Calculations on Zr2ScCo3 in Immm with DFT (r2SCAN) yield a heat of formation of -0.2 eV atom⁻¹.

With DFT (r2SCAN), we obtain for Ta2MoO8 in No. 65 a heat of formation of -2.7 eV atom⁻¹.

Calculations on LiTaSe3 in No. 161 with DFT (PBEsol) yield a heat of formation of -0.8 eV atom⁻¹.

With hybrid DFT (HSE06), we obtain for SrNb2O5 in No. 65 a heat of formation of -2.8 eV atom⁻¹.

With hybrid DFT (HSE06), we obtain for Ag2CuNTe4 in No. 112 (remark: doubtful: it includes the strain energy of another functional's geometry) a heat of formation of 0.3 eV atom⁻¹.

With DFT (PBEsol), we obtain for Cd3SnSe2Te2 in No. 99 a heat of formation of -0.4 eV atom⁻¹.

Calculations on CuCNSe in No. 186 with DFT (LDA) yield a heat of formation of 0.3 eV atom⁻¹.

With RPA@r2SCAN, we obtain for PtIr4Al5 in No. 83 (remark: doubtful: it includes the strain energy of another functional's geometry) a heat of formation of -1.0 eV atom⁻¹.

Calculations on Sb2AgTe4 in No. 156 with hybrid DFT (HSE06) (remark: doubtful: it includes the strain energy of another functional's geometry) yield a heat of formation of 0.1 eV atom⁻¹.

Calculations on RbBe4As2P in No. 12 with SevenNet-0 (machine-learned potential) yield a heat of formation of -0.3 eV atom⁻¹.

Calculations on Y2ScInN4 in C2 with hybrid DFT (HSE06) yield a heat of formation of -1.4 eV atom⁻¹.

Calculations on CaCuO2 in No. 59 with hybrid DFT (HSE06) yield a heat of formation of -1.8 eV atom⁻¹.

With r2SCAN+rVV10, we obtain for C2BiO3 in No. 12 a heat of formation of -0.9 eV atom⁻¹.

With TM, we obtain for MgMoF6 in No. 194 (remark: doubtful: it includes the strain energy of another functional's geometry) a heat of formation of -2.3 eV atom⁻¹.

Calculations on GeCSi6 in No. 35 with AM05 (remark: doubtful: it includes the strain energy of another functional's geometry) yield a heat of formation of 0.3 eV atom⁻¹.

With vdW-DF-cx, we obtain for Sc4PtCo2Ga in No. 166 (remark: doubtful: it includes the strain energy of another functional's geometry) a heat of formation of -0.6 eV atom⁻¹.

Calculations on HfSSe in No. 186 with SCAN+rVV10 yield a heat of formation of -1.6 eV atom⁻¹.

Calculations on CrRh2In in No. 139 with MS0 (remark: doubtful: it includes the strain energy of another functional's geometry) yield a heat of formation of -0.3 eV atom⁻¹.

Calculations on Ta4Ge3P in No. 166 with DFT (PBEsol) yield a heat of formation of -0.1 eV atom⁻¹.

With SCAN, we obtain for CsRuO3 in No. 166 (remark: doubtful: it includes the strain energy of another functional's geometry) a heat of formation of -1.4 eV atom⁻¹.

With HSE06+D3(BJ), we obtain for Nb2W2S7Te in P3m1 (remark: doubtful: it includes the strain energy of another functional's geometry) a heat of formation of -1.0 eV atom⁻¹.

Calculations on Fe4Pt5Ni in No. 123 with optPBE-vdW (remark: doubtful: it includes the strain energy of another functional's geometry) yield a heat of formation of -0.2 eV atom⁻¹.

Calculations on In4GaN2As3 in No. 8 with DFT (LDA) (remark: doubtful: it includes the strain energy of another functional's geometry) yield a heat of formation of -0.1 eV atom⁻¹.

Calculations on Ga5Al2As5Sb2 in No. 160 with DFT (r2SCAN) yield a heat of formation of -0.4 eV atom⁻¹.

With MACE-MPA-0 (machine-learned potential), we obtain for SnGeS4 in No. 112 a heat of formation of -0.3 eV atom⁻¹.

Calculations on In6N3PAs2 in No. 156 (ordering with P3m1 symmetry, 8% of pairs unlike) with DFT (PBEsol) yield a heat of formation of 0.1 eV atom⁻¹.

With LAK, we obtain for In5PAs4 in I4/mmm (remark: doubtful: it includes the strain energy of another functional's geometry) a heat of formation of -0.1 eV atom⁻¹.

With hybrid DFT (HSE06), we obtain for Sr2Zn4Ga3Sn in No. 115 (remark: doubtful: it includes the strain energy of another functional's geometry) a heat of formation of -0.4 eV atom⁻¹.

Calculations on Rb2SiSb2 in No. 72 with rVV10 (remark: doubtful: it includes the strain energy of another functional's geometry) yield a heat of formation of -0.3 eV atom⁻¹.

With DFT (r2SCAN), we obtain for Pb4CdS3Se2 in No. 139 a heat of formation of -0.7 eV atom⁻¹.

With GAM, we obtain for Ti4C2AsSe in No. 187 a heat of formation of -0.4 eV atom⁻¹.

Calculations on Au2AgCu2Zn2 in No. 12 with BEEF-vdW (remark: doubtful: it includes the strain energy of another functional's geometry) yield a heat of formation of -0.1 eV atom⁻¹.